First-principles data

Formula, Space group, Theory, Formation energy [eV per atom]
KPtSn, Pnma, r²SCAN, -0.4
V9Te8, Pm, r²SCAN, -0.5
AlGaAu, F-43m, r²SCAN, -0.4
WAlYO5, Pbam, r²SCAN, -3.0